First-principles data

PET-OMat-S (machine-learned potential) predicts that Mg2CuAu3Zn10 [No. 8] has a formation energy of -0.18 eV/atom. SOGGA gives Co2PdSe4 [P-1] (P-1 order) (remark: doubtful: it includes the strain energy of another functional's geometry) a formation energy of -0.31 eV/atom. SevenNet-0 (machine-learned potential) gives Ca2CuF8 [C2/m] a formation energy of -2.61 eV/atom. PET-OMat-S (machine-learned potential) predicts that V3Te4 [R-3] has a formation energy of -0.32 eV/atom.